First-principles data

r2SCAN with half a core hole predicts that the O atom (of those within 4 Å) whose 1s level changes most at an O vacancy (charge 0) in amorphous In2O3 (a-In2O3) (remark: such values missed their lab check; a learned potential made the glass; most sites may ionize in a larger cell; some sites aren't minima in HSE06; some sites include a lasting rearrangement of the glass) has a normalized first moment of the O K-edge absorption spectrum over 528–548 eV (1 eV broadening, calibrated to the measured ZnO peak, 21-site average) of 538.14 eV, an O K-edge absorption centroid (528–548 eV, 1 eV broadening, calibrated to the measured ZnO peak, minimum over 21 sites) of 537.64 eV, a max E_centroid across 21 sites for O K-edge XAS (528–548 eV, 1 eV broadening, calibrated on the measured ZnO peak) of 538.75 eV, a 1-standard-deviation spread in the center of gravity of the O K-edge absorption spectrum over 21 sites of 0.28 eV, a centre of gravity of the oxygen K-edge absorption spectrum over 528–548 eV, with 1 eV broadening and calibration to the measured peak of ZnO, averaged across the 8 sites with 3 In as bonded neighbours of 538.20 eV and a centre of gravity of the oxygen K-edge absorption spectrum over 528–548 eV, with 1 eV broadening and calibration to the measured peak of ZnO, averaged across the 13 sites with 4 In as bonded neighbours of 538.11 eV.
r2SCAN with a full core hole predicts that the O atom (of those within 4 Å) whose 1s level changes most at an O vacancy (charge 0) in amorphous InZnO_x (In/Zn = 1/3) (remark: such values missed their lab check; a learned potential made the glass; most sites may ionize in a larger cell; some sites aren't minima in HSE06; some sites include a lasting rearrangement of the glass) has a centroid of the O K-edge X-ray absorption spectrum from 528 to 548 eV, broadened by 1 eV, aligned to the experimental peak of ZnO and averaged over the 3 O sites coordinated by 2 In and 2 Zn of 538.64 eV, a centroid of the O K-edge X-ray absorption spectrum from 528 to 548 eV, broadened by 1 eV, aligned to the experimental peak of ZnO and averaged over the 4 O sites coordinated by 3 In and 1 Zn of 538.18 eV, a centroid of the O K-edge X-ray absorption spectrum from 528 to 548 eV, broadened by 1 eV, aligned to the experimental peak of ZnO and averaged over the 11 O sites coordinated by 1 In and 3 Zn of 538.48 eV, a centre of gravity of the oxygen K-edge absorption spectrum over 528–548 eV, with 1 eV broadening and calibration to the measured peak of ZnO, averaged across the 7 sites with 4 Zn as bonded neighbours of 538.55 eV, a mean shift of the O K-edge absorption onset relative to the same atom in the defect-free structure (27 sites) of -0.24 eV and a defect-induced shift of the O K-edge XAS onset for the same atom (lowest of 27 sites) of -0.87 eV.